Calculated properties

formula, symmetry, functional, result
MgPd₂, Pnma, r2SCAN, mean Bader charge (Mg) 1.60 e; mean Bader charge (Pd) -0.80 e
Ti₂SiAsTe₂, P4̄m2, r2SCAN+rVV10, nearest neighbours (Si–As) 2.54 Å; nearest neighbours (Ti–Si) 2.65 Å; nearest neighbours (Ti–Te) 2.87 Å